DFT results

hexagonal yttrium disilicide (uniaxial strain ∥ [0001]: +1.6%, transverse dimensions constant) was studied in PET-MAD-S 1.6 (machine-learned potential), where its energy relative to the unstrained cell equals 2.186 meV/atom and its uniaxial stress, positive in tension equals 2.249 GPa.